DFT results

| Compound | Space group | Case | Theory | Remark | Result |
|---|---|---|---|---|---|
| AlSb | F-43m | recoiling Al atom, bonded to 4 Sb, 144-atom cell at 0 K, kicked about 3° off [-1-1-1], 68° from pointing at a bonded neighbour, on a line that passes 2.3 Å from the Sb atom 4.6 Å ahead, one trajectory after a recoil of 24.8 eV | r2SCAN molecular dynamics | - | ΔE_pot at 406.33 fs (relative to the pristine crystal) 14.11 eV; ΔE_pot at 606.57 fs (relative to the pristine crystal) 11.89 eV; ΔE_pot at 912.96 fs (relative to the pristine crystal) 9.85 eV; ΔE_pot at 1365.85 fs (relative to the pristine crystal) 7.92 eV |
| aluminum arsenide (AlAs) | F-43m | knocked-on arsenic atom, primary knock-on atom with 4 bonds to Al, initial kinetic energy 46.9 eV, directed along [-0.08 -1 -0.75], 33° from head-on with a bonded neighbor, aimed 0.6 Å wide of the As atom 4.0 Å ahead, one 144-atom simulation at 0 K | r²SCAN | not checked against measurements | maximum potential energy along the trajectory relative to the perfect crystal 33.66 eV |
| silicon carbide (SiC) | P6_3mc | knocked-on carbon atom, 4H polytype, PKA on one of the inequivalent sites with 4 Si nearest neighbors, 192-atom supercell at 0 K, recoil away from a bonded neighbor about 3° off that bond axis, 68° from the closest bond direction, 112° from the c axis, impact parameter 1.6 Å with the Si atom 3.2 Å ahead, single trajectory at a PKA energy of 22.6 eV | r2SCAN molecular dynamics | - | ΔE_pot at 24.41 fs (relative to the pristine crystal) 16.12 eV; ΔE_pot at 36 fs (relative to the pristine crystal) 18.19 eV; ΔE_pot at 54.6 fs (relative to the pristine crystal) 18.48 eV; ΔE_pot at 80.75 fs (relative to the pristine crystal) 18.11 eV; ΔE_pot at 122.53 fs (relative to the pristine crystal) 17.04 eV; ΔE_pot at 180.21 fs (relative to the pristine crystal) 16.71 eV |
| tungsten disulfide (WS2) | - | knocked-on tungsten atom, 2H, bonded to 6 S, 150-atom periodic cell, 0 K, lattice optimised with r2SCAN+rVV10, four-index PKA direction [-0.32 1 -0.68 -0.47], 16° from the closest bond, path 0.7 Å from the S atom lying 2.3 Å ahead, ER = 18.8 eV (single run) | r2SCAN molecular dynamics | - | ΔE_pot at 10.43 fs (relative to the pristine crystal) 2.82 eV; ΔE_pot at 13.2 fs (relative to the pristine crystal) 4.08 eV; ΔE_pot at 19.3 fs (relative to the pristine crystal) 5.61 eV; ΔE_pot at 28.46 fs (relative to the pristine crystal) 6.47 eV; ΔE_pot at 42.08 fs (relative to the pristine crystal) 10.05 eV; ΔE_pot at 62.05 fs (relative to the pristine crystal) 11.69 eV |
| InGaZnO4 | - | recoiling O atom, layered, Ga/Zn-ordered structure, axes b < a < c, bonded to 1 Ga and 3 In, 182-atom cell at 0 K, kicked about 3° off [001], 56° from pointing at a bonded neighbour, on a line that passes 1.7 Å from the O atom 4.5 Å ahead, one trajectory after a recoil of 15.7 eV | r2SCAN molecular dynamics | may be off, as a trajectory didn't conserve energy well | ΔE_pot at 2.45 fs (relative to the pristine crystal) 0.77 eV; ΔE_pot at 4.09 fs (relative to the pristine crystal) 1.84 eV; ΔE_pot at 5.76 fs (relative to the pristine crystal) 3.13 eV; ΔE_pot at 8.37 fs (relative to the pristine crystal) 5.05 eV; ΔE_pot at 12.2 fs (relative to the pristine crystal) 6.87 eV; ΔE_pot at 18.96 fs (relative to the pristine crystal) 7.67 eV |
| hafnium oxide (HfO2) | - | knocked-on hafnium atom, baddeleyite-type P2_1/c (a < b < c, β = 99°), 7-fold coordinated by O, 192 atoms, T = 0 K, PKA direction [-0.6 -0.44 1], 25° from the direction toward a bonded neighbour, passing 0.9 Å from the O atom 2.0 Å ahead, one run at E_PKA = 17.2 eV | RPBE on r2SCAN geometries | not checked against measurements; may be off, as a trajectory didn't conserve energy well | maximum potential energy along the trajectory relative to the perfect crystal 11.64 eV |
| gallium phosphide (GaP) | F-43m | knocked-on phosphorus atom, 144-atom simulation box at 0 K, one trajectory at recoil energy 39.1 eV, 4 bonded Ga neighbours, knock-on along [0.32 -0.48 1] at 26° to the direction towards one of them, Ga atom 2.1 Å forward along the recoil axis and 1.0 Å off it | r2SCAN molecular dynamics | may be off, as a trajectory didn't conserve energy well | ΔE_pot at 38.16 fs (relative to the pristine crystal) 12.85 eV; ΔE_pot at 58.14 fs (relative to the pristine crystal) 19.30 eV; ΔE_pot at 88.44 fs (relative to the pristine crystal) 22.61 eV; ΔE_pot at 130.88 fs (relative to the pristine crystal) 26.64 eV; ΔE_pot at 194.32 fs (relative to the pristine crystal) 27.93 eV; ΔE_pot at 289.85 fs (relative to the pristine crystal) 21.07 eV |
| antimony telluride (Sb2Te3) | - | knocked-on antimony atom, tetradymite structure, primary knock-on atom coordinated by 6 Te, 140-atom simulation cell at 0 K with the r2SCAN+rVV10 lattice, Miller-Bravais recoil direction [-0.49 -0.51 1 -0.26], 24° from the nearest bond direction, straight-line path passing 1.3 Å from the Te atom 2.9 Å ahead, single 13.1 eV recoil event | PBEsol on r2SCAN geometries | not checked against measurements | maximum potential energy along the trajectory relative to the perfect crystal 9.20 eV |
| InGaAs2 | - | knocked-on gallium atom, single 14.3 eV PKA trajectory in CuAu-ordered zinc blende, 144-atom cell, T = 0 K, struck atom bonded to 4 As, kicked about 3° off [001] and 55° from the nearest bond, line passing 1.9 Å from the As atom 4.6 Å ahead | r²SCAN | not checked against measurements | maximum potential energy along the trajectory relative to the perfect crystal 10.99 eV |
| gallium nitride (GaN) | P6_3mc | knocked-on gallium atom, one trajectory in a 192-atom wurtzite supercell at 0 K, primary knock-on atom bound to 4 N and given 51.4 eV of kinetic energy, impulse approx. 3° from [000-1] and 69° from aiming at a bonded neighbour, launch line offset 0.2 Å from the N atom 3.2 Å ahead | RPBE on r2SCAN geometries | not checked against measurements | maximum potential energy along the trajectory relative to the perfect crystal 39.78 eV |
| indium phosphide (InP) | F-43m | knocked-on phosphorus atom, E_PKA = 17.2 eV, one run, T = 0 K, 144 atoms, CN = 4 (In), initial velocity ≈3° off [110] and 33° off the PKA→bonded neighbor vector, impact parameter b = 0.2 Å to P 4.2 Å ahead | HSE06 on r2SCAN geometries | not checked against measurements | maximum potential energy along the trajectory relative to the perfect crystal 13.54 eV |